Simulation summary

the reaction Ru(CH2CHCHCH2)(PhEt)* → Ru(cyclo[C(CH2CH2)CHCHCHCHCH])(CH2CHCHCH2)* + H* on Ru(10-15) precovered with 5.9 O per nm² (1.69 nm² cell, PhEt: ethylbenzene) was studied in harmonic transition-state theory on RPBE//rev-vdW-DF2 (remark: the layer rearranges into a higher form than its reference, and a lower one may exist; the search may have missed a lower arrangement of the layer; may be too fast, as any rise to the separated fragments isn't counted), where its log10 of the rate constant of the forward reaction in s⁻¹ at 200 °C equals 0.7, its log10 of the rate constant of the forward reaction in s⁻¹ at 300 °C equals 2.6, its log10 of the rate constant of the forward reaction in s⁻¹ at 400 °C equals 3.9 and its log10 of the probability of reaction per impinging gas molecule at 300 °C, provided the layer does not block it equals -15.0.